We ran HSE06+D3(BJ) on Sb2Si3S9 (space group P63/m) and found that its calculated band gap is 2.9 eV.
We ran DD-r²SCANH on 2H-tungsten disulphide (shear strain of +2.4% between the [1-100] and [0001] directions) and found that its calculated band gap is 1.7 eV. In the lab, unstrained WS2 (P63/mmc) shows a band gap of 1.4 eV (bulk, indirect).